Calculated properties

When a substitutional Si dopant in hafnium (Hf) (P6_3/mmc) is calculated with DFT-r2SCAN, the Si site moment, m(Si) is 0 Bohr magnetons, the V_rel is -11.7 Å^3 and the nearest Si–Hf separation is 3.04 Å.